Calculated properties

Mn6C2N (P-31m) by r²SCAN → CIE 1976 lightness 77, a* 1, CIELAB yellow-blue coordinate b* 2, C*ab 3
zirconium aluminum selenide (Zr6AlSe2) (Pnnm, #58) by r²SCAN → electronic density of states at the Fermi level N(EF) 0.63 per eV per atom
RhTa3S6 (P6322) by r²SCAN → free-carrier plasma frequency 1.50 eV, root-mean-square Fermi velocity 2.22 ×10⁵ m/s, interconnect figure of merit ρλ 53.8 ×10⁻¹⁶ Ω m², lowest free-carrier plasma energy 1.43 eV, plasma frequency along the direction where it is highest 1.61 eV, resistivity–mean free path product along the best axis 47.4 ×10⁻¹⁶ Ω m²
barium calcium lead selenide (Ba2CaPbSe4) (P2/m, #10) by r²SCAN shifted to the HSE06 gap with spin–orbit coupling → refractive index n at 8° from [100] (λ = 589 nm) 2.75, refractive index approximately perpendicular to (001) at a wavelength of 589 nm 2.82, nb(589 nm) 2.86